First-principles data

r²SCAN with HSE06's shift gives amorphous Bi50Zr40Ta10 oxide (remark: a learned potential made the glass) a calculated band gap energy by the Tauc method of 3.66 eV and a n(633 nm) of 2.268.
r²SCAN+rVV10 predicts that amorphous C90B5N5 at 3.162 g/cm³ (remark: a learned potential made the glass) has an elastic modulus of 719 GPa, an average CN of 3.74, a mean bond distance of 1.529 angstrom, a per-atom formation energy of 0.564 eV/atom and a hydrostatic stress (compression positive) of 10 GPa.